Relaxed structures from a DFT study of interstitial C near the interface of SiO2 on the polar faces of 4H-SiC (model 3)

They can include metastable forms and reference structures, such as a clean host or a free molecule. Learned potentials proposed many of the starting structures, and made any amorphous part.

A periodic cell (C92H8O62Si119), relaxed in r2SCAN:
281
Lattice="11.0972 0 0 -0.4268 11.089 0 -0.2774 0.1456 26.3739" pbc="T T T"
C 4.117 4.482 0.619
C 3.314 7.485 0.589
C 0.032 0.057 0.709
C 8.05 0.811 0.691
C 5.039 1.532 0.708
C 10.134 3.04 0.734
C 7.134 3.783 0.7
C 1.159 5.235 0.745
C 5.537 9.667 0.702
C 1.96 2.187 0.76
C 9.282 6.017 0.797
C 6.304 6.722 0.789
C 0.345 8.176 0.773
C 2.428 10.416 0.829
C 8.423 9.005 0.916
Si 9.779 1.286 1.283
Si 6.741 2.041 1.321
Si 3.721 2.745 1.255
Si 0.735 3.512 1.341
Si 8.847 4.266 1.331
Si 5.835 4.987 1.321
Si 2.878 5.749 1.264
Si 5.025 7.986 1.32
Si 4.215 10.877 1.262
Si -0.099 6.47 1.366
Si 7.986 7.186 1.433
Si 2.05 8.659 1.352
Si 10.223 9.443 1.355
Si 7.113 10.235 1.461
Si 1.627 0.538 1.607
C 9.736 1.29 3.207
C 6.726 2.034 3.213
C 3.72 2.764 3.179
C 0.749 3.51 3.234
C 8.855 4.252 3.224
C 5.853 4.988 3.211
C 2.886 5.738 3.182
C 5.011 7.952 3.221
C 2.041 8.672 3.249
C 4.166 10.899 3.203
C -0.1 6.47 3.25
C 8.005 7.217 3.282
C 10.162 9.432 3.251
C 7.157 10.197 3.308
C 1.608 0.547 3.4
Si 8.44 2.519 3.845
Si 5.432 3.263 3.833
Si 2.46 4.01 3.835
Si 4.581 6.228 3.845
Si 6.285 0.32 3.881
Si 3.34 1.049 3.888
Si 0.316 1.803 3.909
Si 10.567 4.747 3.868
Si 7.568 5.472 3.866
Si 1.613 6.953 3.87
Si 9.727 7.707 3.888
Si 6.712 8.451 3.884
Si 3.741 9.182 3.867
Si 0.761 9.889 3.93
Si 8.883 10.668 3.887
C 8.437 2.519 5.745
C 5.44 3.263 5.733
C 2.461 4.008 5.74
C 4.585 6.224 5.742
C 6.293 0.308 5.768
C 3.323 1.051 5.777
C 0.322 1.796 5.79
C 10.572 4.748 5.762
C 7.575 5.479 5.755
C 1.61 6.958 5.766
C 9.721 7.705 5.777
C 6.719 8.437 5.768
C 3.736 9.182 5.765
C 0.756 9.906 5.81
C 8.875 10.656 5.777
Si 1.608 0.558 6.41
Si 9.716 1.294 6.396
Si 6.722 2.033 6.368
Si 3.737 2.779 6.379
Si 0.758 3.522 6.395
Si 8.865 4.248 6.373
Si 5.861 4.989 6.366
Si 2.885 5.728 6.385
Si -0.095 6.473 6.398
Si 8.008 7.208 6.383
Si 5.009 7.944 6.386
Si 2.037 8.677 6.414
Si 10.145 9.423 6.424
Si 7.156 10.161 6.386
Si 4.164 10.902 6.398
C 6.721 2.027 8.248
C 5.862 4.99 8.25
C 1.602 0.559 8.306
C 9.717 1.288 8.271
C 3.731 2.778 8.261
C 0.76 3.519 8.285
C 8.873 4.253 8.253
C 2.88 5.73 8.276
C -0.091 6.481 8.289
C 8.015 7.208 8.264
C 5.008 7.94 8.271
C 2.031 8.681 8.305
C 10.147 9.425 8.314
C 7.159 10.149 8.271
C 4.158 10.898 8.277
Si 10.988 0.063 8.945
Si 8.009 0.79 8.877
Si 5.002 1.543 8.885
Si 2.038 2.288 8.932
Si 10.147 3.009 8.893
Si 7.157 3.76 8.853
Si 4.15 4.495 8.899
Si 1.177 5.244 8.926
Si 9.301 5.984 8.897
Si 6.307 6.718 8.88
Si 3.303 7.446 8.932
Si 8.445 8.921 8.932
Si 5.443 9.665 8.893
Si 2.453 10.407 8.928
Si 0.329 8.2 8.96
C 8.003 0.776 10.748
C 7.164 3.76 10.716
C 4.991 1.54 10.769
C 2.04 2.295 10.843
C 10.147 2.998 10.773
C 4.143 4.496 10.79
C 1.169 5.247 10.825
C 9.318 5.987 10.783
C 6.317 6.721 10.755
C 3.294 7.44 10.84
C 8.456 8.909 10.843
C 5.441 9.658 10.773
C 2.446 10.411 10.822
C 10.981 0.07 10.856
C 0.334 8.213 10.884
Si 6.72 2.026 11.299
Si 8.883 4.253 11.336
Si 5.874 4.99 11.315
Si 9.666 1.298 11.446
Si 0.735 3.524 11.437
Si 8.023 7.163 11.447
Si 5.021 7.929 11.392
Si 7.154 10.142 11.391
Si 4.163 10.893 11.398
Si 1.602 0.566 11.458
Si 3.758 2.787 11.48
Si 2.865 5.709 11.481
Si -0.089 6.482 11.489
Si 2.047 8.702 11.51
Si 10.149 9.443 11.532
C 6.713 2 13.109
C 5.856 4.993 13.129
C 8.911 4.264 13.162
C 1.603 0.6 13.343
C 0.704 3.532 13.322
C 5.028 7.896 13.258
C 7.14 10.114 13.259
C 4.178 10.882 13.277
C 9.613 1.308 13.374
C 2.857 5.687 13.432
C -0.065 6.496 13.416
C 8.029 7.117 13.37
C 2.08 8.73 13.448
C 3.791 2.792 13.456
C 10.155 9.47 13.498
Si 6.31 0.326 13.759
Si 4.623 6.156 13.834
Si 6.74 8.358 13.843
Si 3.361 1.035 13.926
Si 0.238 1.808 13.872
Si 8.281 2.66 13.877
Si 5.645 3.308 13.902
Si 10.51 4.774 13.942
Si 7.532 5.275 13.895
Si 9.711 7.695 14.037
Si 3.855 9.16 13.984
Si 8.773 10.667 14.007
Si 2.39 3.927 14.056
Si 1.653 7.006 14.061
Si 0.811 10.004 14.093
C 7.161 3.733 15.117
O 6.38 0.484 15.376
O 4.81 5.995 15.438
O 3.435 0.868 15.548
O 0.092 1.893 15.487
H 9.686 7.667 15.52
O 6.717 8.252 15.467
O 10.212 4.859 15.587
O 4.23 9.103 15.621
O 8.433 10.674 15.637
O 2.063 3.656 15.694
O 1.796 7.203 15.699
O 1.036 10.257 15.74
H 7.169 3.718 16.2
Si 7.062 11.072 16.43
Si 1.031 2.666 16.548
Si 5.562 8.7 16.511
Si 2.427 0.187 16.612
Si 4.722 5.995 17.031
Si 10.546 4.914 17.179
Si 1.902 6.786 17.263
O 6.298 9.918 17.298
O 7.789 1.251 17.357
O 1.724 1.46 17.357
O 5.476 4.663 17.535
O 0.622 5.912 17.548
O 3.204 5.882 17.523
O 5.288 7.452 17.512
O 0.045 3.455 17.561
O 2.797 10.573 17.815
O 9.409 5.495 18.189
O 1.881 7.888 18.449
Si 7.573 1.644 18.879
O 7.102 3.197 19.001
Si 5.734 4.075 19.018
O 10.539 7.802 19.4
Si 2.675 10.563 19.431
O 4.502 3.176 19.546
Si 9.663 6.428 19.531
O 6.454 0.745 19.641
O 8.992 1.331 19.6
Si 0.961 8.302 19.737
O 1.228 9.908 19.832
O 5.86 5.413 19.894
O 3.9 9.605 19.903
O 8.177 6.812 20.011
O 3.181 0.95 20.104
Si 3.917 2.246 20.746
O 10.459 5.591 20.671
Si 6.73 6.518 20.658
O 5.972 7.938 20.656
O 9.571 3.246 21.111
Si 4.832 9.005 21.087
Si 9.15 1.712 21.155
O 1.392 7.734 21.208
Si 6.324 0.716 21.27
O 5.131 1.72 21.689
O 2.96 3.133 21.69
O 5.58 10.297 21.733
Si 10.362 4.452 21.802
O 7.722 1.321 21.863
O 10.296 0.979 22.009
O 2.76 5.756 22.121
O 6.949 5.79 22.102
O 3.854 8.191 22.066
Si 2.508 7.349 22.326
O 0.698 4.115 22.438
Si 2.3 4.282 22.608
O 9.012 9.781 22.727
O 9.397 4.84 23.033
Si 8.097 5.752 23.224
O 8.728 7.238 23.198
Si 9.628 11.167 23.313
Si 8.165 8.684 23.533
O 6.595 8.781 23.744
O 2.158 7.67 23.915
O -0.042 11.075 24.059
O 2.704 4.158 24.189
O 9.069 0.644 24.459
O 7.466 5.255 24.624
O 7.437 2.556 24.683
O 5.242 3.896 24.672
O 6.06 11.13 24.691
O 4.156 6.292 24.764
O 4.375 8.905 24.763
Si 3.924 4.726 25.116
Si 3.358 7.693 25.069
O 8.745 8.878 25.104
Si 7.669 1.032 25.188
Si 6.76 3.914 25.231
Si 5.856 9.543 25.155
Si 0.863 0.407 25.536
O 1.386 1.981 25.708
O 1.776 10.553 25.771
C 7.784 9.122 25.94
H 4.769 1.659 25.983
H 9.892 3.211 26.009
H 0.831 5.372 26.02
H 0.08 8.313 26.05
H 8.999 6.184 26.077
H 6.082 6.844 26.068

A periodic cell (C92H8O62Si119, charge -2), relaxed in r2SCAN:
281
Lattice="11.0972 0 0 -0.4268 11.089 0 -0.2774 0.1456 26.3739" pbc="T T T"
C 4.119 4.492 0.623
C 3.281 7.487 0.567
C 0.016 0.094 0.66
C 8.025 0.786 0.652
C 5.011 1.539 0.725
C 10.125 3.034 0.743
C 7.131 3.759 0.7
C 1.143 5.226 0.748
C 0.317 8.158 0.735
C 8.403 8.882 0.667
C 5.453 9.683 0.735
C 1.967 2.222 0.828
C 9.265 5.974 0.832
C 6.288 6.701 0.828
C 2.377 10.438 0.783
Si 9.758 1.282 1.241
Si 2.851 5.744 1.249
Si 10.153 9.434 1.201
Si 6.737 2.023 1.3
Si 3.712 2.766 1.279
Si 8.857 4.308 1.302
Si 5.846 4.974 1.324
Si -0.183 6.442 1.311
Si 5.002 7.948 1.315
Si 1.999 8.668 1.304
Si 7.176 10.153 1.312
Si 4.146 10.905 1.29
Si 0.712 3.519 1.361
Si 8.036 7.153 1.395
Si 1.583 0.542 1.58
C 9.713 1.275 3.189
C 6.714 2.012 3.203
C 3.712 2.764 3.201
C 8.836 4.219 3.24
C 5.844 4.966 3.221
C 2.873 5.733 3.177
C -0.102 6.465 3.248
C 4.986 7.943 3.216
C 2.02 8.672 3.219
C 10.126 9.416 3.171
C 7.156 10.151 3.212
C 4.137 10.894 3.208
C 0.727 3.509 3.255
C 7.982 7.199 3.289
C 1.584 0.539 3.386
Si 6.288 0.287 3.822
Si 8.428 2.505 3.829
Si 5.427 3.246 3.829
Si 2.44 4.008 3.829
Si 7.567 5.459 3.849
Si 4.57 6.211 3.829
Si 1.589 6.948 3.842
Si 9.706 7.691 3.84
Si 6.708 8.426 3.845
Si 3.713 9.17 3.845
Si 8.864 10.642 3.825
Si 3.312 1.044 3.877
Si 0.289 1.793 3.887
Si 10.54 4.749 3.853
Si 0.721 9.875 3.874
C 6.285 0.284 5.734
C 8.421 2.498 5.745
C 5.429 3.245 5.736
C 2.447 4 5.743
C 4.573 6.21 5.738
C 8.855 10.637 5.745
C 3.305 1.039 5.773
C 0.303 1.784 5.781
C 10.555 4.739 5.764
C 7.56 5.463 5.756
C 1.601 6.95 5.757
C 9.706 7.696 5.759
C 6.699 8.428 5.752
C 3.716 9.169 5.753
C 0.732 9.891 5.781
Si 6.711 2.01 6.345
Si 1.586 0.542 6.382
Si 9.697 1.273 6.369
Si 3.724 2.768 6.364
Si 0.739 3.512 6.376
Si 8.849 4.233 6.354
Si 5.852 4.976 6.351
Si 2.872 5.721 6.369
Si -0.11 6.466 6.372
Si 7.994 7.196 6.353
Si 4.994 7.933 6.363
Si 2.017 8.667 6.387
Si 10.125 9.408 6.39
Si 7.143 10.143 6.357
Si 4.153 10.888 6.368
C 6.707 2.009 8.239
C 8.858 4.238 8.248
C 5.847 4.977 8.247
C 1.588 0.544 8.292
C 9.703 1.27 8.26
C 3.718 2.764 8.256
C 0.746 3.506 8.278
C 2.867 5.719 8.272
C -0.104 6.47 8.28
C 8.001 7.196 8.253
C 4.993 7.927 8.263
C 2.016 8.671 8.293
C 10.131 9.414 8.298
C 7.145 10.135 8.258
C 4.148 10.885 8.263
Si 7.143 3.745 8.836
Si 10.974 0.048 8.924
Si 7.996 0.774 8.86
Si 4.989 1.529 8.868
Si 2.023 2.273 8.912
Si 10.133 2.994 8.874
Si 4.137 4.483 8.886
Si 1.164 5.233 8.91
Si 9.286 5.972 8.878
Si 6.294 6.706 8.865
Si 3.289 7.434 8.916
Si 0.313 8.19 8.94
Si 8.431 8.908 8.912
Si 5.431 9.651 8.877
Si 2.44 10.395 8.907
C 7.99 0.762 10.738
C 7.15 3.747 10.707
C 4.98 1.526 10.759
C 2.028 2.28 10.832
C 10.135 2.985 10.762
C 4.131 4.482 10.786
C 1.161 5.235 10.82
C 9.305 5.976 10.774
C 6.304 6.708 10.751
C 3.283 7.428 10.837
C 8.443 8.898 10.837
C 5.429 9.643 10.77
C 2.437 10.398 10.81
C 10.542 11.146 10.846
C 0.321 8.204 10.873
Si 6.709 2.013 11.283
Si 8.869 4.24 11.318
Si 5.862 4.978 11.307
Si 1.591 0.551 11.442
Si 9.654 1.285 11.428
Si 0.725 3.509 11.418
Si 8.011 7.152 11.437
Si 5.009 7.912 11.391
Si 7.142 10.13 11.384
Si 4.152 10.881 11.385
Si 3.746 2.772 11.465
Si 2.859 5.696 11.477
Si -0.1 6.472 11.471
Si 2.034 8.691 11.495
Si 10.135 9.432 11.521
C 6.704 1.99 13.097
C 8.899 4.252 13.147
C 5.848 4.98 13.125
C 1.592 0.585 13.331
C 0.696 3.517 13.305
C 5.017 7.876 13.27
C 7.127 10.106 13.26
C 4.168 10.873 13.268
C 9.601 1.298 13.359
C 3.78 2.778 13.449
C 2.858 5.671 13.444
C -0.072 6.486 13.4
C 8.017 7.107 13.37
C 2.068 8.717 13.438
C 10.14 9.462 13.499
Si 6.299 0.321 13.755
Si 6.729 8.35 13.847
Si 3.349 1.022 13.916
Si 0.227 1.793 13.853
Si 8.271 2.649 13.865
Si 5.636 3.294 13.892
Si 10.503 4.76 13.912
Si 7.524 5.261 13.889
Si 4.628 6.131 13.87
Si 2.378 3.91 14.048
Si 1.647 6.991 14.049
Si 9.703 7.682 14.029
Si 3.842 9.153 13.971
Si 8.757 10.665 14.01
Si 0.8 9.992 14.085
C 7.15 3.721 15.113
O 6.37 0.512 15.371
O 3.418 0.859 15.54
O 0.079 1.864 15.468
O 4.87 5.922 15.479
H 9.684 7.647 15.512
O 6.699 8.258 15.473
O 10.211 4.841 15.551
O 4.212 9.122 15.607
O 8.411 10.709 15.642
O 2.042 3.63 15.684
O 1.803 7.182 15.685
O 1.031 10.242 15.733
H 7.156 3.706 16.198
Si 7.043 11.116 16.446
Si 1.005 2.643 16.535
Si 5.54 8.731 16.505
Si 2.418 0.173 16.61
Si 10.534 4.897 17.141
Si 4.755 6.005 17.084
Si 1.916 6.743 17.244
O 1.701 1.443 17.348
O 6.275 9.946 17.289
O 7.745 1.274 17.401
O 0.002 3.427 17.531
O 3.218 5.835 17.498
O 0.644 5.855 17.516
O 5.235 7.503 17.51
O 5.58 4.815 17.781
O 2.791 10.576 17.816
O 9.38 5.521 18.09
O 1.904 7.862 18.406
Si 7.593 1.621 18.958
O 7.158 3.186 19.1
Si 5.833 4.119 19.232
O 10.6 7.692 19.41
Si 2.677 10.57 19.44
Si 9.691 6.334 19.502
O 9.017 1.247 19.611
O 6.455 0.724 19.696
O 4.56 3.221 19.676
Si 1.002 8.252 19.72
O 1.247 9.864 19.819
O 3.909 9.63 19.906
O 8.247 6.785 20.026
O 3.193 0.968 20.089
O 6.065 5.313 20.28
O 10.462 5.295 20.474
O 5.967 7.967 20.489
Si 3.931 2.229 20.816
Si 6.837 6.643 20.795
Si 4.859 8.998 21.058
Si 9.284 1.385 21.213
O 1.463 7.651 21.155
Si 6.363 0.678 21.339
O 10.031 2.802 21.299
O 5.132 1.656 21.748
O 2.913 3.074 21.74
Si 10.394 4.283 21.744
O 5.597 10.248 21.785
O 10.212 0.29 21.879
O 7.764 1.303 21.869
O 3.909 8.138 22.029
O 2.882 5.701 22.063
Si 2.568 7.279 22.289
O 7.104 6.423 22.366
O 0.705 4.305 22.527
Si 2.318 4.29 22.637
O 9.158 4.709 22.666
O 8.495 9.578 22.933
Si 8.266 5.85 23.342
Si 9.675 10.814 23.445
O 9.284 7.049 23.681
O 2.133 7.572 23.848
O 0.328 0.689 23.959
Si 9.042 8.603 24.086
O 2.745 4.201 24.203
O 10.399 9.478 24.299
O 9.003 0.502 24.451
O 7.558 5.186 24.617
O 7.422 2.514 24.663
O 5.279 3.951 24.662
O 4.104 9.052 24.656
O 5.888 11.189 24.702
O 4.175 6.347 24.772
Si 3.28 7.694 25.044
O 6.608 8.659 24.991
Si 7.651 0.976 25.141
Si 3.966 4.766 25.13
Si 6.804 3.893 25.227
Si 5.434 9.73 25.287
Si 0.836 0.599 25.459
C 7.915 8.49 25.573
H 7.991 7.396 25.678
O 1.736 10.691 25.723
O 1.425 2.131 25.778
H 4.722 1.673 26
H 9.899 3.225 26.019
H 0.805 5.337 26.023
H 0.095 8.284 26.013
H 6.048 6.84 26.11

A periodic cell (C92H8O62Si119, charge -1, net moment 1 μB), relaxed in r2SCAN:
281
Lattice="11.0972 0 0 -0.4268 11.089 0 -0.2774 0.1456 26.3739" pbc="T T T"
C 8.024 0.789 0.647
C 4.124 4.492 0.612
C 3.278 7.49 0.559
C 0.017 0.096 0.654
C 5.008 1.54 0.714
C 10.125 3.033 0.731
C 7.126 3.756 0.7
C 1.147 5.225 0.731
C 0.319 8.17 0.72
C 8.405 8.893 0.674
C 5.453 9.684 0.73
C 1.965 2.225 0.817
C 6.276 6.704 0.823
C 2.377 10.443 0.775
C 9.257 5.978 0.959
Si 9.757 1.275 1.239
Si 2.863 5.746 1.241
Si 10.156 9.447 1.209
Si 6.729 2.014 1.299
Si 3.711 2.767 1.273
Si 8.831 4.235 1.329
Si 5.837 4.974 1.327
Si -0.112 6.468 1.324
Si 4.988 7.957 1.315
Si 2.007 8.677 1.3
Si 7.168 10.166 1.314
Si 4.145 10.907 1.286
Si 0.716 3.516 1.359
Si 7.973 7.216 1.42
Si 1.583 0.546 1.576
C 9.712 1.279 3.182
C 6.71 2.014 3.198
C 3.709 2.766 3.192
C 0.725 3.512 3.247
C 8.835 4.231 3.235
C 5.839 4.968 3.217
C 2.869 5.734 3.166
C -0.116 6.465 3.234
C 4.981 7.946 3.212
C 2.016 8.675 3.212
C 10.124 9.42 3.168
C 7.153 10.154 3.209
C 4.134 10.896 3.202
C 7.978 7.199 3.289
C 1.582 0.542 3.379
Si 6.282 0.289 3.826
Si 8.422 2.498 3.832
Si 5.421 3.246 3.831
Si 2.44 4.008 3.829
Si 4.564 6.214 3.832
Si 1.594 6.953 3.841
Si 9.701 7.704 3.847
Si 3.709 9.175 3.847
Si 8.861 10.647 3.829
Si 3.309 1.047 3.877
Si 0.288 1.794 3.889
Si 10.544 4.745 3.859
Si 7.553 5.462 3.859
Si 6.696 8.436 3.853
Si 0.72 9.882 3.877
C 6.282 0.287 5.731
C 8.419 2.505 5.737
C 5.425 3.248 5.732
C 2.444 4.002 5.737
C 4.568 6.212 5.734
C 1.593 6.951 5.747
C 6.697 8.429 5.749
C 3.712 9.171 5.75
C 8.852 10.641 5.741
C 3.302 1.042 5.768
C 0.3 1.787 5.777
C 10.551 4.743 5.758
C 7.557 5.465 5.752
C 9.703 7.698 5.753
C 0.729 9.895 5.777
Si 6.707 2.013 6.348
Si 1.584 0.545 6.386
Si 9.696 1.276 6.372
Si 3.72 2.769 6.367
Si 0.737 3.513 6.38
Si 8.846 4.237 6.36
Si 5.845 4.977 6.356
Si 2.867 5.722 6.371
Si -0.114 6.468 6.378
Si 7.99 7.199 6.36
Si 4.989 7.935 6.367
Si 2.012 8.67 6.39
Si 10.123 9.413 6.395
Si 7.14 10.147 6.361
Si 4.149 10.89 6.372
C 6.704 2.012 8.235
C 8.855 4.241 8.245
C 5.843 4.98 8.243
C 1.584 0.546 8.289
C 9.7 1.273 8.256
C 3.714 2.767 8.253
C 0.743 3.509 8.275
C 2.862 5.722 8.267
C -0.108 6.473 8.277
C 7.998 7.199 8.251
C 4.99 7.929 8.26
C 2.013 8.672 8.289
C 10.127 9.415 8.295
C 7.142 10.137 8.255
C 4.144 10.887 8.26
Si 7.139 3.747 8.839
Si 10.971 0.051 8.927
Si 7.993 0.777 8.862
Si 4.986 1.531 8.87
Si 2.02 2.275 8.916
Si 10.129 2.996 8.877
Si 4.133 4.485 8.889
Si 1.161 5.235 8.913
Si 9.283 5.974 8.882
Si 6.29 6.708 8.868
Si 3.286 7.436 8.919
Si 0.31 8.193 8.943
Si 8.428 8.911 8.916
Si 5.428 9.653 8.88
Si 2.437 10.397 8.91
C 7.987 0.764 10.736
C 7.146 3.749 10.704
C 6.301 6.71 10.749
C 10.965 0.059 10.844
C 4.976 1.528 10.756
C 2.025 2.282 10.83
C 10.132 2.987 10.76
C 4.128 4.485 10.784
C 1.158 5.237 10.819
C 9.302 5.978 10.773
C 3.28 7.429 10.835
C 8.44 8.899 10.835
C 5.426 9.644 10.768
C 2.433 10.4 10.808
C 0.317 8.205 10.871
Si 6.705 2.015 11.285
Si 8.866 4.242 11.321
Si 5.858 4.979 11.31
Si 1.587 0.553 11.444
Si 9.65 1.287 11.431
Si 0.721 3.511 11.421
Si 8.008 7.154 11.441
Si 5.006 7.913 11.394
Si 7.138 10.132 11.386
Si 4.149 10.883 11.387
Si 3.743 2.774 11.468
Si 2.856 5.697 11.481
Si -0.103 6.474 11.475
Si 2.031 8.693 11.498
Si 10.132 9.434 11.524
C 6.701 1.992 13.096
C 8.895 4.253 13.147
C 5.844 4.981 13.125
C 1.589 0.586 13.33
C 0.693 3.518 13.305
C 5.014 7.877 13.271
C 7.124 10.107 13.259
C 4.165 10.874 13.267
C 9.598 1.299 13.358
C 3.777 2.779 13.448
C 2.856 5.673 13.444
C -0.075 6.487 13.401
C 8.013 7.109 13.37
C 2.065 8.719 13.437
C 10.137 9.463 13.497
Si 6.296 0.323 13.757
Si 6.726 8.352 13.849
Si 3.346 1.023 13.918
Si 0.224 1.794 13.854
Si 8.268 2.65 13.866
Si 5.633 3.295 13.894
Si 10.499 4.761 13.915
Si 7.521 5.262 13.89
Si 4.625 6.132 13.875
Si 9.7 7.684 14.03
Si 3.839 9.155 13.972
Si 8.754 10.666 14.01
Si 2.375 3.911 14.051
Si 1.645 6.992 14.05
Si 0.797 9.993 14.086
C 7.147 3.722 15.114
O 6.369 0.516 15.37
O 3.415 0.858 15.54
O 0.077 1.864 15.468
O 4.871 5.921 15.483
H 9.681 7.65 15.513
O 6.694 8.26 15.474
O 10.203 4.842 15.552
O 4.209 9.126 15.606
O 8.409 10.709 15.64
O 2.039 3.63 15.684
O 1.803 7.181 15.684
O 1.028 10.242 15.732
H 7.153 3.708 16.198
Si 7.042 11.117 16.445
Si 1.003 2.642 16.537
Si 5.536 8.735 16.507
Si 2.416 0.172 16.611
Si 10.529 4.895 17.142
Si 4.754 6.009 17.089
Si 1.914 6.739 17.243
O 1.7 1.442 17.349
O 6.273 9.95 17.289
O 7.749 1.277 17.399
O -0.001 3.427 17.532
O 3.216 5.83 17.498
O 0.637 5.857 17.513
O 5.227 7.51 17.513
O 5.586 4.832 17.799
O 2.788 10.57 17.815
O 9.376 5.516 18.099
O 1.902 7.857 18.407
Si 7.597 1.623 18.954
O 7.163 3.186 19.103
Si 5.837 4.118 19.239
O 10.597 7.684 19.42
Si 2.685 10.559 19.438
Si 9.696 6.322 19.51
O 9.022 1.252 19.611
O 6.464 0.722 19.695
O 4.564 3.215 19.675
Si 1.001 8.245 19.72
O 1.257 9.853 19.831
O 3.922 9.618 19.899
O 3.205 0.955 20.093
O 8.259 6.762 20.068
O 6.071 5.293 20.313
O 10.475 5.278 20.475
O 5.977 7.947 20.523
Si 3.94 2.22 20.811
Si 6.843 6.622 20.824
Si 4.864 8.993 21.059
Si 9.288 1.375 21.21
O 1.459 7.635 21.156
Si 6.369 0.674 21.335
O 10.051 2.782 21.32
O 2.922 3.065 21.74
Si 10.413 4.268 21.742
O 5.142 1.654 21.75
O 5.602 10.244 21.786
O 10.207 0.267 21.875
O 7.772 1.293 21.875
O 3.904 8.146 22.036
O 2.899 5.699 22.07
Si 2.57 7.275 22.28
O 7.114 6.4 22.405
O 0.719 4.303 22.536
Si 2.332 4.283 22.629
O 9.18 4.696 22.675
O 8.496 9.559 22.945
Si 8.296 5.836 23.353
Si 9.678 10.806 23.438
O 9.312 7.031 23.724
O 2.132 7.567 23.847
O 0.329 0.685 23.95
Si 9.059 8.593 24.089
O 2.766 4.192 24.2
O 10.406 9.476 24.31
O 9.012 0.488 24.458
O 5.315 3.99 24.646
O 7.431 2.511 24.663
O 7.65 5.183 24.684
O 4.117 9.047 24.653
O 5.902 11.175 24.696
O 4.187 6.355 24.774
Si 3.281 7.696 25.031
O 6.625 8.64 25.011
Si 7.657 0.969 25.132
Si 3.981 4.773 25.114
Si 6.826 3.893 25.223
Si 5.444 9.722 25.283
Si 0.838 0.599 25.447
C 7.928 8.48 25.587
H 8 7.38 25.697
O 1.738 10.693 25.717
O 1.418 2.134 25.771
H 4.72 1.671 25.989
H 9.894 3.216 26.008
H 0.82 5.334 26.006
H 0.105 8.309 25.997
H 6.03 6.848 26.105
